[rev-vdW-DF2] substitutional Nb impurity at a lattice site 2.4 Å beneath the (111) surface of Al: Nb height above the topmost atoms of the clean surface = -2.36 Å, Nb displacement from the ideal lattice site = 0.03 Å, nearest Nb–Al separation = 2.83 Å, Bader charge of the niobium atom = -0.25 e, maximum host-atom displacement = 0.12 Å